Calculations on SnSiO4 (space group Cmmm) ((010) in-plane biaxial strain of +1.5%) with DFT (PBEsol) yield a calculated Eg of 1.69 eV.

With DFT (PBE), we obtain for the hafnium tin oxide HfSnO4 (space group Cmmm) (biaxially strained by +1.6% in the (100) plane, cell otherwise fixed) a lowest zone-center optical phonon frequency (negative if imaginary) of 114.5 1/cm and an average high-frequency dielectric constant of 4.642.

With DFT (PBE), we obtain for Ge3Si3N8 (space group Pm) ((100) in-plane biaxial strain of +1.2%) an electron band mass of 0.35 m₀.

With DFT (PBE), we obtain for tetragonal barium peroxide ((100) in-plane biaxial strain of -0.8%) an elastic strain energy of 0.888 meV atom⁻¹ and an average in-plane normal stress (+ tensile, − compressive) of -1.017 GPa.

Calculations on Hf3Co2Si3 (space group Cmcm) (+2% biaxial strain in the (001) plane) with PW91 yield a D(E) averaged from about 0.4 eV below to about 0.4 eV above EF of 0.723 states/eV per atom.

With PET-OMat-S (machine-learned potential), we obtain for the nickel cobalt telluride NiCo2Te4 (space group Fd-3m) a formation energy per atom of -0.21 eV/atom.

Calculations on intermetallic CoAg2Cu (space group Ama2) (-1% [010] uniaxial strain) with EAM (force field) yield a V/N of 14.5 A^3/atom.

With DFT (PBEsol), we obtain for a 2D slab of BiAsSeTe2 an average nearest-neighbor distance ⟨dNN⟩ of 2.837 Å, a thickness d from the bottommost to the topmost atom of 6.996 Å, a cell parameter a of 4.084 Å, a lattice parameter b of 7.180 Å and a mean distance between the arsenic site and the 6 closest atoms of 2.861 Å.

Calculations on InGa3N4 (space group P3m1) (-3% uniaxial strain along [0001], other dimensions held) with PBE+D4 yield an elastic strain energy of 12.47 meV atom⁻¹ and a uniaxial normal stress (compression negative) of -10.63 GPa.

With DFT (PBE), we obtain for Er2V3Cu9P7 (space group Pm) a formation energy per atom of -0.49 eV/atom.

Calculations on intermetallic TaPtAl2 (space group I4/mmm) (in the unit cell of TaNiAl2) with DFT (LDA) yield a D(E) averaged from about 0.2 eV below to about 0.2 eV above EF of 0.492 states/eV per atom and an average electron speed at the Fermi level of 4.112 10⁵ m/s.

Calculations on PbSiC2 (space group P3m1) (on the lattice of SnSiC2) with revPBE yield a directionally averaged hole effective mass (harmonic mean) of 0.418 m₀.

With DFT (PBE), we obtain for GaBSb2 (space group P-4m2) a V/N of 24.1 A^3/atom.

With DFT (PBEsol), we obtain for Ru4CoPtNi2 (space group P4/mmm) a D(E) averaged from about 0.2 eV below to about 0.2 eV above EF of 1.384 states/eV per atom, a spin polarisation near the Fermi level of -8.08 % and a maximum local spin moment of 1.248 Bohr magnetons.

With DFT (PBE), we obtain for the niobium molybdenum nitride NbMoN2 (space group P3m1) (4 GPa) a cell parameter a of 3.102 Å, a c lattice constant of 5.979 Å, a crystallographic density Dx of 7.228 g/cc, an average nearest-neighbor distance ⟨dNN⟩ of 1.960 Å, a shortest N–neighbor distance in the first coordination shell of 1.944 Å and a first-shell N bond distance (max.) of 2.076 Å.

With HSE06@PBE, we obtain for the rubidium lithium rhodium chloride Rb2LiRhCl6 (space group P-3m1) a calculated Eg of 3.39 eV.

Calculations on the cesium tantalum niobium oxide Cs2TaNbO6 (space group Pmm2) ((001) in-plane biaxial strain of -1.2%) with DFT (r2SCAN) yield an elastic strain energy of 3.242 meV atom⁻¹ and an average in-plane normal stress (+ tensile, − compressive) of -2.326 GPa.

With SevenNet-0+D3(BJ) (machine-learned potential), we obtain for LiScBr4 (space group Cmmm) (remark: without LO-TO splitting) a maximum zone-center phonon frequency (no LO-TO splitting) of 262 1/cm.

With DFT (PBEsol), we obtain for ZrCu (space group P4/nmm) a crystallographic density Dx of 7.616 g/cc, an average nearest-neighbor distance ⟨dNN⟩ of 2.683 Å, a cell parameter a of 3.259 Å, a c lattice constant of 6.356 Å and a mean distance between the copper site and the 14 closest atoms of 2.923 Å. In the lab, ZrCu (amorphous, metallic glass) shows a density of 7.33 g/cm³.

Calculations on MgVPCl (space group P4/mmm) (biaxially strained by -2.25% in the (001) plane, cell otherwise fixed) with DFT (PBEsol) yield a magnetic moment of 0.00 μ_B/atom.

Calculations on FeMoPSb (space group Pm) with DFT (PBE) yield a formation energy per atom of -0.15 eV/atom.

With DFT (r2SCAN), we obtain for the lanthanum iridium phosphide LaIrP (space group I41md) ((110) in-plane biaxial strain of -2.25%) a calculated Eg of 0.00 eV. In the lab, unstrained LaIrP (I41md) shows a band gap of 0 eV (a metal, no gap).

With DFT (r2SCAN), we obtain for the lead iron niobium oxide Pb2FeNbO6 (space group P4/mmm) (biaxially strained by +1.6% in the (001) plane, cell otherwise fixed) an average nearest-neighbor distance ⟨dNN⟩ of 2.140 Å, a shortest Fe–neighbor distance in the first coordination shell of 2.025 Å and a first-shell Fe bond distance (max.) of 2.070 Å.

With DFT (PBEsol), we obtain for Cd3ZnTe2Se2 (space group Pm) ((001) in-plane biaxial strain of -1.5%) a V/N of 28.9 A^3/atom.